Crystal; Space group; Case; Method; Remark; Result
4H-CSi; P6_3mc; defect pair of Al at the Si position and a C monovacancy (Al_Si–V_C), 4H polytype, charge -2, spin 1/2, on the hexagonal site of Si and the quasi-cubic site of C, about Cs symmetry, nucleus: C with 4 Si at 1.85 to 1.91 Å, 3.73 Å from the atom with the most spin, mean of 2 alike; r2SCAN on HSE06 geometries; in a test radical the isotropic part was over 25% off the all-electron value; "carbon-13 contact hyperfine coupling 3.72 MHz; dipolar ¹³C hyperfine coupling constant T (A∥ = a_iso + 2T) 1.07 MHz"
CH3F adsorbed on the clean Mo(110) surface; -; molecular adsorption, coverage 0.89 nm⁻²; rev-vdW-DF2; the same calculation in r2SCAN+rVV10 missed its lab check; adsorption energy, negative when adsorption is favourable -0.34 eV
W at the Σ13 (31-40)[0001] symmetric tilt grain boundary in hcp Ru; -; one solute atom per 0.83 nm²; DFT-PBEsol; only its sign in r2SCAN was checked against measurements; Rice-Wang ΔW_sep per solute, most favorable free-surface site on either side of the fracture (< 0 embrittling) -0.06 eV
C2H6 adsorbed on Si(110), with one H on each top Si atom; -; coverage 0.80 per nm², intact; r2SCAN+rVV10; not checked against measurements; adsorption energy, negative when adsorption is favourable -0.17 eV
unsupported 8-cation-layer (011) slab cleaved from ferroelectric o-ZrO2 (Pca21); -; polar axis along c, under -3% biaxial strain, 1 OH⁻ adsorbed on the positive surface and 1 H⁺ on the negative surface per 36 Å² cell; r2SCAN+rVV10; "not checked against measurements; it may have no barrier to the lower form; rough, as the bare film leaves this phase; only metastable"; formation energy per pair of surface charges from the clean film and H2O (negative when energetically favoured) -0.785 eV
low quartz (O2Si); -; defect pair of B at the Si position and Ge at the Si position (B_Si–Ge_Si), charge -1, atom: B with 4 O at 1.47 to 1.49 Å, part of the defect; DFT-r2SCAN; -; ground-state Bader charge of B 2.44 e
a parallel bilayer of WSe2 in AbA BcB stacking; -; sites lettered from the bottom, anions in capitals, doped by two symmetric gates, carriers at 300 K, atoms held fixed; r2SCAN+rVV10; not checked against measurements; "share of the doped holes in layer 1 from the bottom at p_2D = 3×10¹³ cm⁻² 0.46; share of the doped holes in layer 2 from the bottom at p_2D = 3×10¹³ cm⁻² 0.54; share of the doped holes in layer 1 from the bottom at p_2D = 1×10¹³ cm⁻² 0.46; share of the doped holes in layer 2 from the bottom at p_2D = 1×10¹³ cm⁻² 0.54; share of the doped holes in layer 1 from the bottom at p_2D = 0.3×10¹³ cm⁻² 0.46; share of the doped holes in layer 2 from the bottom at p_2D = 0.3×10¹³ cm⁻² 0.54"
the reaction CHCHCO* → CCHCO* + H* on Ni(111); -; -; rev-vdW-DF2; not checked against measurements; reaction energy with each species adsorbed separately 0.06 eV
AlN(10-10) clean surface; -; "reaction NH3(g) → NH2* + H* (dissociative adsorption; NH2 goes to the Al atom and H to the N atom) at two top atoms that surface each other across a trough (bare Al and bare N), cell cross-section 1.23 nm² parallel to the surface"; r2SCAN+rVV10; not checked against measurements; "adsorption energy before reaction (negative if bound) -1.95 eV; overall reaction energy, from the separated reactants to the product -2.08 eV"
InGaZnO4 (amorphous, quench rate = 3 K/ps); -; O atom (bonded to 1 In and 3 Zn at 1.92 to 2.15 Å), defect-free, melt-quenched sample 8; LAK on r2SCAN geometries; "such values missed their lab check; a learned potential made the glass"; C_Q (e²qQ/h) of ¹⁷O 0.98 MHz
bare TiN(100) slab; -; "reaction [C6H6N]* + Ru(EtCp)2 → EtCp* + [C6H6N]Ru(EtCp)* (Ru(EtCp)2 = bis(ethylcyclopentadienyl)ruthenium) at a full inhibitor layer of aniline (bound by aniline → C6H6N* + ½ H2; 4.5 per nm²), less one molecule per cell,, 1.78 nm² supercell, gas pressure 10 Pa"; transition-state theory on r2SCAN+rVV10; "not checked against measurements; a lower path may exist; from a constrained structure, not a true saddle; its electronic state is in doubt; with estimated vibrations"; "Arrhenius activation energy referenced to the adsorbed state at 250 °C 4.88 eV; log10 of the prefactor of the reaction from the adsorbed state in s⁻¹ at 250 °C 13.5; log k (base 10, k in s⁻¹) for the surface reaction from the adsorbed state at 250 °C -33.6"
gas-phase dissociative ionization e⁻ + n-C4H10 → C2H5⁺ + C2H5 + 2 e⁻; -; parent molecule: butane; CCSD(T)//ωB97X-D3(BJ); -; thermochemical threshold at 0 K 11.79 eV
wurtzite GaN with Ca on 8.33% of the cation sites and Ti on 8.33% of the cation sites; -; (0001) film at +2% biaxial strain, one quasi-random Ga40Ca4Ti4N48 cell; r2SCAN+rVV10; this method missed its lab check; "basal-plane high-frequency permittivity ε_∞,11, 3 ∥ c 5.92; high-frequency dielectric constant parallel to the c axis 6.04"
Si2Ti; Fddd; Mn_i diffusion, axes labelled in order of increasing length, a to c; PBEsol on r2SCAN geometries; not checked against measurements; "migration barrier in all three dimensions 0.84 eV; dissolution energy of Mn at the rate-limiting saddle point (reference: bulk manganese) 2.93 eV"
unsupported 8-cation-layer HfO2 (-111) slab cleaved from the monoclinic P21/c phase; -; 4 H2O(ads) per side per cell, cell area 44 Å²; r2SCAN+rVV10; not checked against measurements; "CN_eff (cation layer 1 from the surface, two-face average) 6.7; CN_eff (cation layer 2 from the surface, two-face average) 6.8; CN_eff (cation layer 3 from the surface, two-face average) 6.8; CN_eff (cation layer 4 from the surface, two-face average) 6.8"
non-crystalline In–Ga–Zn oxide with [In]:[Ga]:[Zn] = 2:1:1; -; "O atom (neighbours Ga at 1.89 Å (which has 3 O), Zn at 1.98 Å (4 O), In at 2.09 Å (5 O); 2.6 Å from the defect) at an O vacancy (charge 0; the missing O was bonded to 2 In and 1 Ga; nearest metals Ga at 1.6 Å, In at 1.7 Å, In at 2.2 Å, Zn at 3.8 Å and In at 3.9 Å)"; DFT-r2SCAN; "such values missed their lab check; a learned potential made the glass"; "C_Q (e²qQ/h) of ¹⁷O 5.88 MHz; η_Q 0.64"
gaseous FeI(CO)3; -; name: tricarbonyliodoiron; ωB97M-V without VV10//ωB97X-D3(BJ); "not checked against measurements; a ground state's spin is unsure"; mean electronic polarisability at zero frequency 16.7 Å³
the reaction Rh(cod)(Cp)* + O* → Rh(cyclo[CCHCHCHCH])(cod)* + OH* on Rh(111); -; cod: 1,5-cyclooctadiene; optB88-vdW//rev-vdW-DF2; this method puts whole depositions too far uphill; reaction energy with each species adsorbed separately -1.66 eV
[Bi(C2H5O7P2)(OH)(H2O)4]⁻ anion in water; -; "distorted pentagonal bipyramidal, singlet, ligand bound by 2 phosphoryl O, protonated at alcohol O and phosphoryl O; ligand, in any protonation state: 1-hydroxyethane-1,1-diphosphonate"; ωB97M-V/SMD//B3LYP-D4 with no outer waters; -; "highest occupied MO energy -9.489 eV; E(LUMO) (may correspond to a diffuse state) 0.728 eV; ΔE_solv (continuum model) -451.0 kJ mol⁻¹; electric dipole moment with respect to the center of mass 22.41 D"
the gas-phase dissociation SiMe3(nBu)⁺ → SiMe3 + nBu⁺ (rearranged); -; -; ωB97M-V//ωB97X-D3(BJ); not checked against measurements; ΔE_diss(0 K) 2.11 eV
fluorinated α-Al2O3(0001) (15.3 bridging F/nm²) after adsorption of 4.4 HF/nm²; -; simulation cell with a 1.37 nm² cross-section parallel to the surface; r2SCAN+rVV10; "a rebuilt layer, which a real surface needn't reach; from a provisional projection"; "mean H-O ICOHP for added H bonded to 1 O -8.41 eV; average H–O ICOBI of added H atoms coordinated to 1 O 0.65"
normal O site near the interface of an amorphous HfO2 film on amorphous In3GaZn2O8; -; 2.5 Å into the amorphous In3GaZn2O8 from interface 1, total charge +1, reaction: O-H → H on another O, sought towards the channel's middle; DFT-HSE06; "one path at one site in one model; not checked against measurements"; "forward activation energy 0.28 eV; reverse reaction barrier 0.84 eV; E_FS − E_IS -0.56 eV"
gaseous W(CF3)Cl5; -; name: pentachloro(trifluoromethyl)tungsten; ωB97M-V without VV10//ωB97X-D3(BJ); not checked against measurements; mean electronic polarisability at zero frequency 20.8 Å³
O vacancy with added F near the interface of La-doped HfO2/SiO2 on Si(001); -; 0.2 Å into the amorphous HfO2 from interface 2, the first interface of SiO2 with HfO2; DFT-HSE06; "one site in one model; not checked against measurements"; fluorine binding energy (positive when bound, relative to the free atom) for a charge-conserving reaction at q = +1 6.33 eV